Compound	System	Method	Remark	⁷¹Ga C_Q [MHz]	Quadrupole asymmetry parameter η
amorphous In-Ga oxide (In:Ga = 1:5)	Ga atom (bonded to 6 O; to 5 O without the defect; 3.93 Å from the defect) at an O vacancy holding one H (charge +1; as H on metal; the missing O was bonded to 4 Ga; nearest metals Ga at 1.9 Å, Ga at 2.2 Å, Ga at 2.3 Å, Ga at 2.5 Å and Ga at 3.3 Å)	r²SCAN	such values missed their lab check; a learned potential made the glass	18.7	0.84